Simulation summary

Compound	Space group	Case	Theory	Remark	Result
disilicon dinitride oxide	Cmc2₁, No. 36	neutral vacancy on the O sublattice (VO), at the O-rich extreme	r2SCAN meta-GGA	-	defect formation energy without geometry optimisation 6.60 eV; total moment difference (final − initial) 0.0 μB
BiSiTe3	P-31m	neutral Si vacancy, Si-rich	r²SCAN+rVV10	-	defect formation energy without geometry optimisation 3.41 eV; total moment difference (final − initial) 0.0 μB
Ti₂Cu	I4/mmm, No. 139	neutral vacancy on the Cu sublattice (VCu), at the Cu-rich extreme	r2SCAN meta-GGA	-	defect formation energy without geometry optimisation 1.50 eV; total moment difference (final − initial) 0.0 μB
Li₅Tl₂	R3̄m, No. 166	neutral vacancy on the Li sublattice (VLi), Wyckoff position 3a at (0, 0, 0), Li-rich limit	r2SCAN meta-GGA	-	defect formation energy without geometry optimisation 0.96 eV
SrNi₂As₂	I4/mmm, No. 139	neutral vacancy on the Ni sublattice (VNi), at the Ni-rich extreme	r2SCAN meta-GGA	-	defect formation energy without geometry optimisation 0.69 eV; total moment difference (final − initial) 0.0 μB
LaPd	Cmcm, No. 63	neutral vacancy on the Pd sublattice (VPd), at the Pd-rich extreme	r2SCAN meta-GGA	-	defect formation energy without geometry optimisation 2.03 eV; total moment difference (final − initial) 0.0 μB
rutile magnesium fluoride	-	neutral vacancy on the F sublattice (VF), at the F-rich extreme	r2SCAN meta-GGA	-	defect formation energy without geometry optimisation 7.30 eV; total moment difference (final − initial) 1 μB
Zr₃Al₄C₆	R3̄m, No. 166	neutral vacancy on the Al sublattice (VAl), Al-rich growth conditions, 6c site at fractional coordinates (0, 0, 0.23)	r2SCAN meta-GGA	-	defect formation energy without geometry optimisation 7.00 eV; total moment difference (final − initial) 0.0 μB
yttrium oxycyanamide	P3̄m1, No. 164	neutral vacancy on the Y sublattice (VY), at the Y-rich extreme	r2SCAN meta-GGA	-	defect formation energy without geometry optimisation 15.58 eV
rubidium hexafluorotitanate	P6₃mc, No. 186	neutral vacancy on the F sublattice (VF), F-rich growth conditions, 6c site at fractional coordinates (0.48, 0.52, 0.96)	r2SCAN meta-GGA	-	defect formation energy without geometry optimisation 6.04 eV; total moment difference (final − initial) 1 μB
MgPt₅P	P4/mmm, No. 123	neutral vacancy on the Mg sublattice (VMg), at the Mg-rich extreme	r2SCAN meta-GGA	-	defect formation energy without geometry optimisation 4.00 eV; total moment difference (final − initial) 0.0 μB
α-gallium germanium telluride	-	neutral vacancy on the Ga sublattice (VGa), at the Ga-rich extreme	r²SCAN+rVV10	-	defect formation energy without geometry optimisation 2.22 eV
B-V2O5	C2/c	neutral O vacancy, site 8f at 0.11 0.44 0.98, O-rich	r2SCAN meta-GGA	-	defect formation energy without geometry optimisation 3.76 eV
CoRu	Pmma, No. 51	neutral vacancy on the Ru sublattice (VRu), at the Ru-rich extreme	r2SCAN meta-GGA	-	defect formation energy without geometry optimisation 2.06 eV; total moment difference (final − initial) 0.1 μB
BaNiS₂	P4/nmm, No. 129	neutral vacancy on the Ni sublattice (VNi), at the Ni-rich extreme	r2SCAN meta-GGA	-	defect formation energy without geometry optimisation 1.57 eV; total moment difference (final − initial) 1.2 μB
Sc₃ZnN	Pm3̄m, No. 221	neutral vacancy on the Zn sublattice (VZn), at the Zn-rich extreme	r2SCAN meta-GGA	-	defect formation energy without geometry optimisation 3.47 eV
Zr2Te3	R-3	neutral Te vacancy, Te-rich	r²SCAN+rVV10	-	defect formation energy without geometry optimisation 4.10 eV; total moment difference (final − initial) 0.0 μB
Sr2Bi2Ti2OF2	I4/mmm	neutral Sr vacancy, Sr-rich	r2SCAN meta-GGA	-	defect formation energy without geometry optimisation 4.26 eV; total moment difference (final − initial) 0.0 μB
yttrium tritelluride	Cmcm, No. 63	neutral vacancy on the Y sublattice (VY), at the Y-rich extreme	r²SCAN+rVV10	-	defect formation energy without geometry optimisation 6.34 eV
MgSiAsP	Cc, No. 9	neutral vacancy on the P sublattice (VP), at the P-rich extreme	r2SCAN meta-GGA	-	defect formation energy without geometry optimisation 3.55 eV; total moment difference (final − initial) 1 μB
sigma-Nb₂Al	-	neutral vacancy on the Nb sublattice (VNb), Wyckoff position 8j (0.18, 0.18, 0.25), Nb-rich limit	r2SCAN meta-GGA	-	defect formation energy without geometry optimisation 3.08 eV; total moment difference (final − initial) 0.0 μB
Ca2CdP2	Cmc21	neutral Ca vacancy, site 4a at 0 0.2 0.35, Ca-rich	r2SCAN meta-GGA	-	defect formation energy without geometry optimisation 5.14 eV; total moment difference (final − initial) 0.0 μB
Y₂Cu₂O₅	Pna2₁, No. 33	neutral vacancy on the Y sublattice (VY), Wyckoff position 4a at (0.21, 0.22, 0.33), Y-rich limit	r2SCAN meta-GGA	-	defect formation energy without geometry optimisation 13.53 eV; total moment difference (final − initial) 1 μB
GaMo₄S₈	R3m, No. 160	neutral vacancy on the Mo sublattice (VMo), 9b position, fractional coordinates (0.2, 0.8, 0.2), molybdenum-rich conditions	r2SCAN meta-GGA	-	defect formation energy without geometry optimisation 3.52 eV; total moment difference (final − initial) 0.0 μB
Fe2CoGe	F-43m	neutral Co vacancy, Co-rich	r2SCAN meta-GGA	-	defect formation energy without geometry optimisation 1.12 eV; total moment difference (final − initial) -1.1 μB
AgAlO2	P63/mmc	neutral O vacancy, O-rich	r2SCAN meta-GGA	-	defect formation energy without geometry optimisation 5.81 eV; total moment difference (final − initial) 0.0 μB
Ba3Sn5	Cmcm	neutral Ba vacancy, site 8e at 0.29 0 0, Ba-rich	r2SCAN meta-GGA	-	defect formation energy without geometry optimisation 2.96 eV
rock-salt magnesium selenide	-	neutral vacancy on the Se sublattice (VSe), at the Se-rich extreme	r2SCAN meta-GGA	-	defect formation energy without geometry optimisation 4.58 eV; total moment difference (final − initial) 0.0 μB
rock-salt yttrium antimonide	-	neutral vacancy on the Y sublattice (VY), at the Y-rich extreme	r²SCAN+rVV10	-	defect formation energy without geometry optimisation 5.46 eV
Ca₂CuFeO₃Se	P4/nmm, No. 129	neutral vacancy on the Cu sublattice (VCu), at the Cu-rich extreme	r2SCAN meta-GGA	Another defect let the crystal relax to a form that is 2 meV per atom lower, so the crystal is unstable at 0 K, and these numbers are for the undistorted form	defect formation energy without geometry optimisation 0.09 eV
D019 Fe3Ga	P63/mmc	neutral Ga vacancy, Ga-rich	r2SCAN meta-GGA	-	defect formation energy without geometry optimisation 2.72 eV; total moment difference (final − initial) 2 μB
CuInGeS₄	I4̄, No. 82	neutral vacancy on the S sublattice (VS), at the S-rich extreme	r2SCAN meta-GGA	-	defect formation energy without geometry optimisation 2.83 eV; total moment difference (final − initial) 0.0 μB